{"compound": "Fe4Bi3LaO12", "space_group": "Pm", "method": "r2SCAN", "formation enthalpy [eV/atom]": -1.8}
{"compound": "gamma′-AlNi3", "method": "PBE", "theoretical bandgap [eV]": 0.0, "experiment": "band gap 0 eV (Cu3Au type, a metal, no gap)"}
{"compound": "Ni2Rb7F11", "space_group": "I4/mmm", "method": "r2SCAN+U", "density [g/cm3]": 4.22, "E_hull (compound itself excluded from the hull) [meV per atom]": 11}
{"compound": "Cu2CeK2S4", "space_group": "C2/m", "method": "r2SCAN", "magnetic moment per atom [μB/atom]": 0.0}
{"compound": "MgWMoO4", "space_group": "Ima2", "method": "r2SCAN+U", "theoretical smallest valence-to-conduction band separation at the same k-point [eV]": 2.85}
{"compound": "ThBa2P2S", "space_group": "P6_3/mmc", "method": "r2SCAN+rVV10", "V/N [A^3/atom]": 31}
{"compound": "HfTi2Ni9", "space_group": "P63/mmc", "method": "PBEsol", "formation enthalpy [eV/atom]": -0.5}
{"compound": "Be2ThGe2", "space_group": "I4/mmm", "method": "r2SCAN", "V/N [A^3/atom]": 17}